Calculated properties

Compound  Symmetry  System  observed  Method  Remark  Formation energy [eV]
ZnGa$_{2}$S$_{2}$Se$_{2}$  #35  neutral Ga vacancy, 28-atom supercell, referenced to the pure elements  -  MACE-MPA-0 (machine-learned potential)  -  3.5
In$_{2}$GaAlO$_{6}$  #187  neutral O vacancy (next to 3 Al), 30-atom supercell, referenced to the pure elements  -  GGA-PBEsol  -  6.2
SrCa$_{2}$F$_{6}$  #139  neutral F vacancy (10-fold site), 36-atom supercell, referenced to the pure elements  -  SevenNet-0 (machine-learned potential)  -  6.1
alpha-LiH$_{2}$N  #82  neutral Li vacancy (13-fold site), 32-atom supercell, referenced to the pure elements  -  GGA-PBEsol  -  3.5
TiSnSe$_{4}$  #164  neutral Sn vacancy, 24-atom supercell, referenced to the pure elements  -  LDA  doubtful: it includes the strain energy of another functional's geometry  3.8
RuNi2AgAl4  R-3m  neutral Ni vacancy, 32-atom cell, from the pure elements  -  rSCAN  doubtful: it includes the strain energy of another functional's geometry  1.3
Zr$_{2}$GeSiO$_{8}$  #82  neutral O self-interstitial, 24-atom supercell, referenced to the pure elements  -  LDA  -  1.8
Sn$_{3}$Si$_{5}$Ge$_{8}$  #1  neutral Sn vacancy (site 2 of 3), 32-atom supercell, referenced to the pure elements  -  LDA  doubtful: it includes the strain energy of another functional's geometry  3.5
GdS  #225  neutral S vacancy, 32-atom supercell, Gd-rich conditions  -  PET-OMat-S (machine-learned potential)  not the ground state  0.4
Sc$_{3}$In$_{2}$N$_{5}$  #166  neutral Sc vacancy (site 2 of 2), 30-atom supercell, referenced to the pure elements  -  MACE-MPA-0+D3(BJ) (machine-learned potential)  -  7.0
Zn$_{2}$SeTe  #156  neutral Zn vacancy (next to 3 Se and 1 Te), 36-atom supercell, referenced to the pure elements  -  GGA-PBEsol  doubtful  2.2
Li$_{2}$Be$_{2}$GeS  #99  neutral Ge vacancy, 24-atom supercell, referenced to the pure elements  -  SevenNet-0+D3(BJ) (machine-learned potential)  -  1.4
W$_{2}$MoC$_{3}$  #187  neutral antisite W on the Mo sublattice, 24-atom supercell, referenced to the pure elements  -  r²SCAN  -  0.0
CsSi  #63  neutral N interstitial, 36-atom supercell, Cs-rich conditions  -  optB88-vdW  doubtful: it includes the strain energy of another functional's geometry  -0.5
GaAlP$_{2}$  #156  neutral antisite P on the Ga sublattice, 36-atom supercell, referenced to the pure elements  -  SevenNet-0 (machine-learned potential)  -  1.3
beta-tin Si  #141  neutral vacancy, 32-atom supercell, referenced to the pure elements  Si (Fd-3m): vacancy formation energy = 3.6 eV (error 0.5 eV)  GFN1-xTB (tight binding)  -  0.3
CuGaGe2O6  R3  neutral Cu vacancy, 40-atom cell, from the pure elements  -  r²SCAN  doubtful: it includes the strain energy of another functional's geometry  -1.1
Y$_{9}$Sc$_{2}$InN$_{12}$  #12  neutral antisite Sc on the Y sublattice (site 3 of 4), 24-atom supercell, referenced to the pure elements  -  GGA-PBE  -  0.0
C15 NbCo$_{2}$  -  neutral Co vacancy, 24-atom supercell, Nb-rich conditions  -  GGA-PBE  -  1.8
InN  F-43m  neutral In vacancy, 32-atom cell, N-rich  -  r²SCAN  -  6.2
In$_{2}$TeSe  #31  neutral antisite Se on the Te sublattice (site 1 of 2), 32-atom supercell, referenced to the pure elements  -  MACE-MPA-0+D3(BJ) (machine-learned potential)  -  -0.4
Ag  Fm-3m  neutral H interstitial, 27-atom cell, from the pure elements  -  GGA-PBE  -  0.5
SnGeSe$_{2}$  #26  neutral Se vacancy (next to 1 Ge and 2 Sn), 32-atom supercell, referenced to the pure elements  -  rVV10  -  2.0
In$_{2}$Ga$_{3}$As$_{3}$Sb$_{2}$  #8  neutral antisite Ga on the Sb sublattice (next to 3 Ga and 1 In), 30-atom supercell, referenced to the pure elements  -  GGA-PBEsol  -  1.1
KFeSe$_{2}$  #5  neutral Se vacancy, 32-atom supercell, referenced to the pure elements  -  r²SCAN  -  2.0
Si2GeSn  P3m1  neutral Si-on-Sn antisite, 36-atom cell, from the pure elements  -  GGA-PBEsol  -  -0.3
In2GaAs3  I-4m2  neutral Ga vacancy, 30-atom cell, from the pure elements  -  LDA  -  3.2
InAlAsSb  #160  neutral antisite Sb on the Al sublattice, 28-atom supercell, referenced to the pure elements  -  GGA-PBE  doubtful: it includes the strain energy of another functional's geometry  0.9
AgSe  #216  neutral Ag vacancy, 32-atom supercell, Ag-rich conditions  -  PET-OMat-S (machine-learned potential)  -  1.3
HfTaNbC$_{3}$  #156  neutral Hf vacancy, 24-atom supercell, referenced to the pure elements  -  SevenNet-0 (machine-learned potential)  -  5.3
Ag$_{3}$Li$_{3}$Ga$_{2}$  #187  neutral Ga vacancy (site 2 of 2), 24-atom supercell, referenced to the pure elements  -  optB86b-vdW  doubtful: it includes the strain energy of another functional's geometry  0.9
ScPb$_{2}$TaO$_{6}$  #38  neutral O vacancy (next to 2 Sc), 30-atom supercell, referenced to the pure elements  -  GGA-PBEsol  -  4.8